First-principles data

SnPt2ReS8 (Cm) by LDA (remark: doubtful: it includes the strain energy of another functional's geometry) → heat of formation -0.4 eV atom⁻¹
sodium lanthanum zirconium oxide (NaLaZr2O6) (#44) by PBEsol → heat of formation -3.3 eV atom⁻¹
lanthanum indium aluminum antimonide (La2InAl2Sb) (#44) by r2SCAN → heat of formation -0.7 eV atom⁻¹
intermetallic Ti4NiBi2 (#140) by PBE → heat of formation -0.3 eV atom⁻¹
intermetallic SrCaMn2Bi4 (#99) by PBE (remark: not the ground state) → heat of formation -0.2 eV atom⁻¹
ZrTa (P-3m1) by PET-OMat-S (machine-learned potential) → heat of formation 0.2 eV atom⁻¹
tungsten hafnium sulfide (WHfS4) (#65) by PET-OMAD-S (machine-learned potential) → heat of formation -0.9 eV atom⁻¹
barium rhenium nickel oxide (Ba3Re2NiO9) (#194) by PBE+U → heat of formation -2.5 eV atom⁻¹
intermetallic CdZn (#187) by PW91 → heat of formation 0.1 eV atom⁻¹
copper aluminum chromium telluride (CuAlCr2Te6) (#146) by PBE (remark: doubtful: it includes the strain energy of another functional's geometry) → heat of formation -0.2 eV atom⁻¹
Cr2PBr2I (Pmm2) by LDA (remark: doubtful: it includes the strain energy of another functional's geometry) → heat of formation -0.5 eV atom⁻¹
SnSiGe2 (Cm) by RPBE (remark: doubtful: it includes the strain energy of another functional's geometry) → heat of formation 0.1 eV atom⁻¹
lanthanum ruthenium aluminum oxide (La2RuAlO6) (#87) by AM05 (remark: doubtful: it includes the strain energy of another functional's geometry) → heat of formation -2.7 eV atom⁻¹
Cd3CTe (#47) by SevenNet-l3i5 (machine-learned potential) → heat of formation 0.5 eV atom⁻¹
Sr2LaRuO6 (R-3) by LDA (remark: doubtful: it includes the strain energy of another functional's geometry) → heat of formation -2.7 eV atom⁻¹
Ca2CoAl3O8 (P21) by PBE+U → heat of formation -3.0 eV atom⁻¹